Relaxed structures from a DFT study of the Ga vacancy at the Ga core of the Lomer edge dislocation in GaAs (F-43m)

They can include metastable forms and reference structures, such as a clean host or a free molecule. Learned potentials proposed many of the starting structures, and made any amorphous part.

The defect in the dipole's cell (As280Ga279, charge -2, net moment 1 μB), relaxed in r2SCAN:
559
Lattice="19.9079 -20.1493 -2.0116 19.9108 20.1493 1.9971 0 0 16.0337" pbc="T T T"
As 10.617 -5.151 -0.234
Ga 19.958 -18.008 -0.011
As 22.054 -16.572 -0.014
As 18.086 -16.51 -0.01
Ga 24.423 -12.278 -0.01
Ga 20.432 -12.242 -0.008
Ga 16.529 -12.14 -0.009
Ga 12.624 -11.986 -0.005
As 26.503 -10.881 -0.011
As 18.518 -10.753 -0.009
As 22.444 -10.804 -0.01
As 10.615 -10.68 -0.006
As 14.624 -10.676 -0.011
Ga 8.789 -6.631 0.016
Ga 12.445 -6.633 0.016
Ga 16.431 -6.548 -0.021
Ga 20.323 -6.462 -0.015
Ga 24.358 -6.459 -0.012
Ga 28.469 -6.38 -0.011
Ga 32.582 -6.38 -0.012
As 6.821 -5.237 -0.005
As 14.411 -5.238 -0.008
As 18.295 -5.028 -0.014
As 22.282 -5.023 -0.011
As 26.343 -4.976 -0.01
As 34.707 -4.976 -0.015
As 30.525 -4.866 -0.011
Ga 5.594 -0.825 -0.004
Ga 15.636 -0.825 -0.008
Ga 1.573 -0.742 -0.003
Ga 19.658 -0.742 -0.01
Ga 23.708 -0.701 -0.009
Ga 37.343 -0.7 -0.016
Ga 27.79 -0.628 -0.013
Ga 33.26 -0.628 -0.014
Ga 9.414 -1.178 0.072
Ga 11.818 -1.18 0.073
Ga 10.616 -4.113 1.913
As 19.564 -19.407 1.995
Ga 18.296 -15.093 1.995
Ga 22.258 -15.144 1.992
As 20.331 -13.67 1.994
As 24.342 -13.733 1.993
As 16.473 -13.524 1.995
Ga 10.615 -9.357 2.014
Ga 18.503 -9.351 1.991
Ga 22.438 -9.354 1.992
Ga 26.491 -9.39 1.992
Ga 30.525 -9.395 1.992
Ga 14.598 -9.329 1.993
As 8.633 -8.017 1.996
As 12.598 -8.018 1.995
As 16.547 -7.924 1.987
As 20.445 -7.891 1.991
As 24.451 -7.922 1.992
As 28.502 -7.878 1.993
Ga 6.871 -3.869 1.992
Ga 14.361 -3.869 1.989
Ga 18.132 -3.621 1.996
Ga 22.11 -3.592 1.995
Ga 26.213 -3.518 1.994
Ga 34.837 -3.518 1.99
Ga 30.526 -3.367 1.991
As 8.819 -2.531 2.015
As 12.413 -2.533 2.016
As 5.146 -2.215 2.001
As 16.085 -2.214 1.996
As 20.026 -2.148 1.994
As 24.043 -2.122 1.995
As 37.006 -2.121 1.988
As 28.213 -2.023 1.991
As 32.837 -2.023 1.99
Ga 8.191 1.917 2.01
Ga 13.041 1.917 2.007
Ga 4.067 2.09 2
Ga 17.165 2.09 1.993
Ga 21.183 2.141 1.994
Ga 25.111 2.203 1.994
Ga 35.94 2.203 1.989
Ga 28.791 2.666 1.993
Ga 32.259 2.665 1.989
As 10.616 3.116 2.002
As 6.245 3.473 2.002
As 14.987 3.472 2
As 19.087 3.576 1.994
As 23.055 3.639 1.994
As 26.766 3.918 1.993
As 34.284 3.918 1.989
As 30.525 4.263 1.992
Ga 8.598 7.726 2.001
Ga 12.636 7.726 2.001
Ga 16.718 7.871 1.999
Ga 20.709 7.907 1.996
Ga 24.612 8.009 1.994
Ga 28.517 8.162 1.994
As 10.617 9.248 2
As 14.638 9.268 2
As 18.697 9.345 1.997
As 22.623 9.397 1.995
As 26.517 9.472 1.99
Ga 24.713 13.602 1.98
Ga 16.785 13.69 1.996
Ga 20.818 13.687 1.991
As 18.86 15.127 1.995
As 22.848 15.121 1.99
Ga 19.953 -18.004 4
As 22.046 -16.565 3.999
As 18.081 -16.507 4.001
Ga 24.423 -12.278 3.997
Ga 20.435 -12.244 3.998
Ga 16.535 -12.146 4
Ga 12.632 -11.996 4.006
As 26.503 -10.881 3.997
As 18.52 -10.753 3.997
As 22.445 -10.803 3.997
As 10.615 -10.7 4.013
As 14.63 -10.682 3.998
Ga 8.654 -6.684 4.002
Ga 12.576 -6.683 4
Ga 16.478 -6.567 4
Ga 20.351 -6.471 3.999
Ga 24.371 -6.463 3.998
Ga 28.472 -6.38 3.997
Ga 32.578 -6.381 3.996
As 10.615 -5.345 3.995
As 6.744 -5.23 4.001
As 14.487 -5.23 3.998
As 18.337 -5.037 4
As 22.305 -5.026 3.999
As 26.353 -4.976 3.999
As 34.697 -4.976 3.994
As 30.525 -4.864 3.996
Ga 9.402 -1.248 4.006
Ga 11.83 -1.249 4.007
Ga 5.567 -0.826 4.007
Ga 15.664 -0.825 4.002
Ga 1.552 -0.743 4.007
Ga 19.679 -0.743 4
Ga 23.72 -0.702 4
Ga 37.331 -0.702 3.993
Ga 27.8 -0.63 3.997
Ga 33.25 -0.629 3.995
As 7.76 0.529 4.007
As 13.47 0.53 4.004
As 3.689 0.693 4.008
As 17.542 0.693 4.002
As 21.576 0.742 4.001
As 25.608 0.818 3.998
As 35.443 0.819 3.993
As 29.28 1.328 3.998
As 31.77 1.328 3.995
Ga 10.616 4.641 4.006
Ga 6.401 4.917 4.007
Ga 14.832 4.916 4.004
Ga 18.883 5.005 4
Ga 22.846 5.055 3.998
Ga 26.68 5.293 3.998
Ga 34.372 5.292 3.994
Ga 30.526 5.564 3.997
As 8.58 6.221 4.005
As 12.652 6.221 4.004
As 16.799 6.415 4.003
As 20.81 6.48 3.999
As 24.668 6.625 3.997
As 28.516 6.823 3.997
As 32.536 6.823 3.995
Ga 14.651 10.759 4.003
Ga 18.704 10.795 3.999
Ga 22.639 10.798 3.995
Ga 26.544 10.821 3.993
As 16.691 12.227 4.001
As 24.594 12.225 3.988
As 12.639 12.271 4.004
As 20.696 12.258 3.996
Ga 23.01 16.528 4
Ga 19.032 16.557 4.002
As 21.115 18.001 3.999
As 19.563 -19.407 6.005
Ga 18.297 -15.093 6.007
Ga 22.257 -15.142 6.006
As 20.33 -13.666 6.006
As 24.341 -13.731 6.003
As 16.474 -13.525 6.007
Ga 18.517 -9.362 6.005
Ga 22.445 -9.358 6.004
Ga 26.495 -9.391 6.001
Ga 30.525 -9.396 6.001
Ga 10.615 -9.345 6.008
Ga 14.614 -9.34 6.006
As 8.613 -8.021 6.009
As 12.617 -8.021 6.007
As 16.566 -7.936 6.006
As 20.457 -7.897 6.004
As 24.457 -7.924 6.003
As 28.505 -7.877 6.001
Ga 10.615 -4.035 6.009
Ga 6.856 -3.877 6.01
Ga 14.376 -3.877 6.008
Ga 18.145 -3.625 6.005
Ga 22.119 -3.595 6.004
Ga 26.217 -3.519 6.003
Ga 34.833 -3.519 5.999
Ga 30.526 -3.366 6.001
As 8.791 -2.513 6.009
As 12.44 -2.514 6.009
As 5.135 -2.218 6.011
As 16.095 -2.218 6.006
As 20.036 -2.149 6.005
As 24.049 -2.121 6.005
As 37.001 -2.121 5.998
As 28.215 -2.023 6.002
As 32.835 -2.023 6
Ga 8.185 1.912 6.01
Ga 13.046 1.912 6.008
Ga 4.058 2.1 6.012
Ga 17.174 2.1 6.006
Ga 21.188 2.144 6.005
Ga 25.114 2.201 6.003
Ga 35.937 2.202 5.998
Ga 28.791 2.666 6.003
Ga 32.259 2.665 5.999
As 10.616 3.114 6.009
As 6.242 3.473 6.01
As 14.99 3.472 6.008
As 19.094 3.584 6.007
As 23.059 3.641 6.004
As 26.766 3.918 6.002
As 34.284 3.918 5.998
As 30.525 4.262 6.001
Ga 8.597 7.726 6.008
Ga 12.636 7.726 6.008
Ga 16.718 7.87 6.006
Ga 20.707 7.906 6.003
Ga 24.606 8.004 6.002
Ga 28.509 8.153 6.005
As 10.617 9.248 6.008
As 14.638 9.268 6.008
As 18.696 9.346 6.004
As 22.62 9.397 6
As 26.511 9.467 5.999
Ga 24.664 13.583 6.002
Ga 16.771 13.686 6.007
Ga 20.79 13.678 6.005
As 18.836 15.123 6.005
As 22.804 15.112 6.003
Ga 19.958 -18.008 8.012
As 22.054 -16.571 8.011
As 18.086 -16.509 8.012
Ga 24.424 -12.277 8.007
Ga 20.433 -12.24 8.012
Ga 16.534 -12.144 8.012
Ga 12.632 -11.995 8.009
As 26.503 -10.881 8.006
As 18.519 -10.75 8.015
As 22.445 -10.802 8.01
As 10.615 -10.699 8.004
As 14.629 -10.68 8.015
Ga 8.654 -6.684 8.017
Ga 12.576 -6.683 8.015
Ga 16.478 -6.567 8.013
Ga 20.351 -6.471 8.009
Ga 24.371 -6.463 8.008
Ga 28.472 -6.38 8.007
Ga 32.578 -6.381 8.006
As 10.614 -5.345 8.022
As 6.744 -5.23 8.019
As 14.487 -5.23 8.017
As 18.337 -5.037 8.011
As 22.305 -5.027 8.009
As 26.353 -4.976 8.008
As 34.697 -4.976 8.004
As 30.525 -4.864 8.006
Ga 9.401 -1.248 8.011
Ga 11.83 -1.249 8.011
Ga 5.567 -0.826 8.015
Ga 15.664 -0.825 8.011
Ga 1.552 -0.743 8.017
Ga 19.679 -0.743 8.01
Ga 23.72 -0.702 8.01
Ga 37.331 -0.701 8.003
Ga 27.8 -0.63 8.007
Ga 33.251 -0.629 8.006
As 7.76 0.529 8.013
As 13.47 0.529 8.011
As 3.689 0.693 8.016
As 17.541 0.693 8.009
As 21.576 0.742 8.01
As 25.608 0.819 8.009
As 35.443 0.82 8.004
As 29.28 1.328 8.008
As 31.77 1.328 8.004
Ga 10.616 4.641 8.011
Ga 6.4 4.918 8.013
Ga 14.832 4.917 8.01
Ga 18.884 5.007 8.014
Ga 22.844 5.056 8.01
Ga 26.675 5.288 8.009
Ga 34.375 5.288 8.005
Ga 30.526 5.562 8.006
As 8.58 6.221 8.013
As 12.652 6.221 8.012
As 16.799 6.417 8.012
As 20.811 6.483 8.011
As 24.666 6.625 8.009
As 28.512 6.816 8.007
As 32.539 6.816 8.005
Ga 14.647 10.758 8.012
Ga 18.696 10.79 8.01
Ga 22.624 10.788 8.008
Ga 26.527 10.809 8.007
As 16.684 12.225 8.011
As 24.575 12.213 8.008
As 12.636 12.271 8.012
As 20.683 12.252 8.01
Ga 22.996 16.524 8.009
Ga 19.023 16.554 8.011
As 21.106 18.001 8.009
As 19.577 -19.413 10.017
Ga 18.296 -15.091 10.015
Ga 22.258 -15.14 10.012
As 20.33 -13.667 10.014
As 24.343 -13.732 10.011
As 16.472 -13.523 10.017
Ga 10.615 -9.356 10.003
Ga 18.502 -9.35 10.02
Ga 22.437 -9.353 10.015
Ga 26.491 -9.39 10.011
Ga 30.525 -9.395 10.01
Ga 14.597 -9.327 10.021
As 8.632 -8.018 10.023
As 12.597 -8.016 10.022
As 16.547 -7.924 10.026
As 20.445 -7.891 10.018
As 24.451 -7.922 10.014
As 28.502 -7.878 10.01
Ga 6.871 -3.868 10.028
Ga 14.361 -3.869 10.026
Ga 18.132 -3.621 10.014
Ga 22.11 -3.592 10.012
Ga 26.213 -3.518 10.013
Ga 34.837 -3.518 10.008
Ga 30.526 -3.367 10.011
As 8.818 -2.531 10.002
As 12.413 -2.533 10.002
As 5.146 -2.214 10.021
As 16.085 -2.214 10.016
As 20.026 -2.148 10.015
As 24.043 -2.121 10.015
As 37.006 -2.121 10.008
As 28.212 -2.023 10.013
As 32.837 -2.023 10.011
Ga 8.19 1.918 10.01
Ga 13.041 1.918 10.007
Ga 4.067 2.091 10.024
Ga 17.165 2.091 10.018
Ga 21.183 2.141 10.017
Ga 25.11 2.201 10.014
Ga 35.942 2.202 10.009
Ga 28.79 2.665 10.014
Ga 32.26 2.664 10.01
As 10.616 3.117 10.015
As 6.245 3.474 10.017
As 14.987 3.473 10.015
As 19.087 3.577 10.019
As 23.055 3.64 10.015
As 26.765 3.917 10.014
As 34.285 3.916 10.01
As 30.525 4.261 10.011
Ga 8.598 7.727 10.017
Ga 12.636 7.726 10.016
Ga 16.717 7.871 10.017
Ga 20.708 7.909 10.016
Ga 24.606 8.005 10.014
Ga 28.509 8.154 10.008
As 10.616 9.248 10.017
As 14.638 9.268 10.017
As 18.696 9.346 10.017
As 22.622 9.399 10.018
As 26.511 9.468 10.016
Ga 24.664 13.582 10.014
Ga 16.771 13.686 10.016
Ga 20.79 13.678 10.015
As 18.836 15.123 10.016
As 22.804 15.112 10.015
Ga 10.615 -4.113 10.105
Ga 9.413 -1.177 11.946
Ga 11.817 -1.181 11.945
Ga 19.958 -18.004 12.017
As 22.051 -16.566 12.016
As 18.085 -16.507 12.018
Ga 24.424 -12.278 12.016
Ga 20.433 -12.242 12.018
Ga 16.529 -12.14 12.02
Ga 12.624 -11.986 12.02
As 26.503 -10.881 12.015
As 18.518 -10.753 12.019
As 22.444 -10.804 12.017
As 10.615 -10.68 12.023
As 14.624 -10.676 12.024
Ga 8.786 -6.632 12.002
Ga 12.442 -6.63 12.001
Ga 16.43 -6.548 12.035
Ga 20.323 -6.461 12.023
Ga 24.357 -6.459 12.018
Ga 28.469 -6.379 12.015
Ga 32.581 -6.38 12.014
As 6.82 -5.237 12.025
As 14.41 -5.237 12.023
As 18.294 -5.027 12.025
As 22.282 -5.022 12.019
As 26.343 -4.976 12.017
As 34.707 -4.976 12.013
As 30.525 -4.866 12.013
Ga 5.594 -0.825 12.025
Ga 15.636 -0.824 12.021
Ga 1.573 -0.742 12.027
Ga 19.658 -0.742 12.019
Ga 23.707 -0.701 12.019
Ga 37.344 -0.7 12.012
Ga 27.79 -0.629 12.017
Ga 33.26 -0.628 12.015
As 13.485 0.549 12.02
As 7.744 0.551 12.022
As 3.705 0.683 12.033
As 17.525 0.683 12.027
As 21.563 0.736 12.022
As 25.599 0.817 12.018
As 35.453 0.818 12.013
As 29.279 1.325 12.017
As 31.771 1.324 12.013
Ga 10.616 4.642 12.019
Ga 6.402 4.918 12.021
Ga 14.83 4.917 12.018
Ga 18.883 5.009 12.02
Ga 22.846 5.057 12.018
Ga 26.68 5.294 12.017
Ga 34.371 5.293 12.013
Ga 30.526 5.564 12.014
As 8.581 6.222 12.021
As 12.652 6.222 12.02
As 16.798 6.416 12.02
As 20.81 6.482 12.019
As 24.668 6.626 12.019
As 28.516 6.824 12.016
As 32.536 6.824 12.014
Ga 14.65 10.759 12.022
Ga 18.703 10.795 12.022
Ga 22.639 10.799 12.023
Ga 26.543 10.821 12.022
As 16.69 12.227 12.022
As 24.594 12.226 12.028
As 12.639 12.271 12.021
As 20.695 12.258 12.023
Ga 23.009 16.528 12.018
Ga 19.032 16.557 12.019
As 21.115 18.001 12.02
As 10.613 -5.15 12.252
As 19.576 -19.413 14.017
Ga 18.295 -15.091 14.022
Ga 22.257 -15.14 14.02
As 20.33 -13.667 14.022
As 24.342 -13.732 14.02
As 16.471 -13.524 14.022
Ga 18.503 -9.355 14.022
Ga 22.438 -9.355 14.021
Ga 26.492 -9.39 14.019
Ga 30.525 -9.395 14.018
Ga 10.615 -9.321 14.025
Ga 14.576 -9.314 14.023
As 8.632 -7.979 14.026
As 12.597 -7.979 14.024
As 16.546 -7.934 14.023
As 20.444 -7.894 14.021
As 24.45 -7.923 14.02
As 28.503 -7.877 14.018
Ga 7.236 -3.91 14.026
Ga 13.996 -3.911 14.024
Ga 17.971 -3.616 14.022
Ga 22.045 -3.59 14.021
Ga 26.187 -3.516 14.02
Ga 34.862 -3.516 14.016
Ga 30.526 -3.363 14.018
As 9.309 -2.529 14.025
As 11.922 -2.531 14.026
As 5.421 -2.256 14.028
As 15.81 -2.256 14.023
As 19.912 -2.161 14.021
As 23.996 -2.126 14.022
As 37.053 -2.126 14.015
As 28.192 -2.024 14.019
As 32.857 -2.024 14.017
Ga 8.19 1.923 14.027
Ga 13.04 1.923 14.024
Ga 4.065 2.1 14.029
Ga 17.167 2.1 14.022
Ga 21.183 2.145 14.022
Ga 25.112 2.204 14.021
Ga 35.94 2.205 14.016
Ga 28.791 2.666 14.02
Ga 32.259 2.665 14.016
As 10.616 3.118 14.025
As 6.245 3.478 14.027
As 14.987 3.477 14.024
As 19.089 3.583 14.024
As 23.056 3.641 14.022
As 26.767 3.919 14.021
As 34.283 3.918 14.017
As 30.525 4.263 14.018
Ga 8.598 7.726 14.026
Ga 12.636 7.726 14.025
Ga 16.717 7.871 14.025
Ga 20.709 7.907 14.022
Ga 24.611 8.009 14.023
Ga 28.517 8.163 14.019
As 10.616 9.248 14.026
As 14.638 9.268 14.026
As 18.697 9.345 14.024
As 22.623 9.397 14.023
As 26.516 9.472 14.025
Ga 24.712 13.602 14.036
Ga 16.784 13.69 14.026
Ga 20.817 13.687 14.029
As 18.859 15.127 14.026
As 22.846 15.121 14.028
As 7.744 0.55 16.031
As 13.485 0.55 16.028
As 3.706 0.682 16.024
As 17.525 0.683 16.017
As 21.563 0.736 16.023
As 25.6 0.818 16.023
As 35.452 0.819 16.019
As 29.279 1.325 16.023
As 31.771 1.325 16.02
Ga 10.616 4.642 16.032
Ga 6.402 4.918 16.033
Ga 14.831 4.917 16.03
Ga 18.884 5.008 16.028
Ga 22.846 5.057 16.025
Ga 26.681 5.295 16.024
Ga 34.37 5.294 16.02
Ga 30.526 5.565 16.022
As 8.581 6.222 16.031
As 12.652 6.221 16.03
As 16.798 6.416 16.029
As 20.811 6.482 16.026
As 24.669 6.626 16.025
As 28.516 6.825 16.023
As 32.535 6.826 16.021
Ga 14.65 10.759 16.03
Ga 18.704 10.794 16.027
Ga 22.639 10.795 16.026
Ga 26.565 10.834 16.024
As 16.691 12.226 16.028
As 24.596 12.215 16.025
As 12.639 12.272 16.029
As 20.696 12.255 16.027
Ga 23.17 16.533 16.026
Ga 19.097 16.56 16.027
As 21.229 17.988 16.026
